DFT results

Q: What does optB88-vdW//rev-vdW-DF2 give for the reaction Ti(C6H6)2(g) + SiH3CH3(g) → TiSi(s) + 19/9 C6H6(g) + 2 H2(g) + 1/3 CH4(g) (remark: this method missed its lab check, putting depositions too far uphill)?
A: The ZPE-uncorrected reaction energy (electronic energies only) is -1.09 eV, the ΔG_rxn (200 °C, each gas at 1 bar) is -2.51 eV, the ΔG_rxn (300 °C, each gas at 1 bar) is -2.78 eV and the ΔG_rxn (400 °C, each gas at 1 bar) is -3.05 eV.